Simulation summary

[r²SCAN] tetragonal Sc2Y2Si2O in #139: V_zz(Y) = 1.03 ×10²¹ V/m², η_Q(Y) = 0.00, V_zz(Sc) = -3.67 ×10²¹ V/m², η_Q(Sc) = 0.18, magnitude of the Sc quadrupole coupling constant = 19.5 MHz, maximum scandium nuclear quadrupole resonance (NQR) frequency = 4.17 MHz
[r²SCAN] monoclinic AuKH in #12: V_zz(K) = 1.91 ×10²¹ V/m², η_Q(K) = 0.02, magnitude of the K quadrupole coupling constant = 2.79 MHz, maximum potassium nuclear quadrupole resonance (NQR) frequency = 1.40 MHz, V_zz(H) = 0.93 ×10²¹ V/m², η_Q(H) = 0.01
[r²SCAN] monoclinic Sc4GeBiSe2 in #10: V_zz(Ge) = -0.39 ×10²¹ V/m², η_Q(Ge) = 0.81, magnitude of the Ge quadrupole coupling constant = 1.83 MHz, maximum germanium nuclear quadrupole resonance (NQR) frequency = 0.289 MHz, V_zz(Bi) = -4.19 ×10²¹ V/m², η_Q(Bi) = 0.87
[r2SCAN+rVV10] orthorhombic AlSBr in #29: V_zz(Al) = -1.65 ×10²¹ V/m², η_Q(Al) = 0.01, magnitude of the Al quadrupole coupling constant = 5.84 MHz, maximum aluminum nuclear quadrupole resonance (NQR) frequency = 1.75 MHz, V_zz(S) = -8.05 ×10²¹ V/m², η_Q(S) = 0.10
[r2SCAN+rVV10] C15H15FN4O2S2 in P-1: V_zz(F) = 27.1 ×10²¹ V/m², η_Q(F) = 0.26
[r²SCAN] tetragonal Ga2Nb2Y in #139: V_zz(Ga) = -3.10 ×10²¹ V/m², η_Q(Ga) = 0.00, magnitude of the Ga quadrupole coupling constant = 12.8 MHz, maximum gallium nuclear quadrupole resonance (NQR) frequency = 6.41 MHz
[r2SCAN+rVV10] monoclinic HfMn2Te4 in #12: V_zz(Mn) = -1.70 ×10²¹ V/m², η_Q(Mn) = 0.67, magnitude of the Mn quadrupole coupling constant = 13.6 MHz, maximum manganese nuclear quadrupole resonance (NQR) frequency = 3.79 MHz, V_zz(Hf) = 8.42 ×10²¹ V/m², η_Q(Hf) = 0.70
[r²SCAN] orthorhombic CuNiMg4La2 in #38: V_zz(Ni) = 7.90 ×10²¹ V/m², η_Q(Ni) = 0.00, magnitude of the Ni quadrupole coupling constant = 30.9 MHz, maximum nickel nuclear quadrupole resonance (NQR) frequency = 15.5 MHz, V_zz(Cu) = 6.62 ×10²¹ V/m², η_Q(Cu) = 0.16
[r2SCAN+rVV10] FrKSb3 in Fmmm: V_zz(Fr) = 14.0 ×10²¹ V/m², η_Q(Fr) = 0.52, V_zz(K) = -0.47 ×10²¹ V/m², η_Q(K) = 0.93, magnitude of the K quadrupole coupling constant = 0.686 MHz, maximum potassium nuclear quadrupole resonance (NQR) frequency = 0.390 MHz
[r²SCAN] orthorhombic AgNdAs2 in #62: V_zz(Ag) = 0.13 ×10²¹ V/m², η_Q(Ag) = 0.28
[r²SCAN] trigonal FeSrIO6 in #149: V_zz(Sr) = -4.55 ×10²¹ V/m², η_Q(Sr) = 0.00, magnitude of the Sr quadrupole coupling constant = 33.6 MHz, maximum strontium nuclear quadrupole resonance (NQR) frequency = 5.60 MHz, V_zz(Fe) = 2.89 ×10²¹ V/m², η_Q(Fe) = 0.02
[r2SCAN+rVV10] rhombohedral Pu3RbI8 in #166: V_zz(Rb) = 1.43 ×10²¹ V/m², η_Q(Rb) = 0.00, magnitude of the Rb quadrupole coupling constant = 4.60 MHz, maximum rubidium nuclear quadrupole resonance (NQR) frequency = 2.30 MHz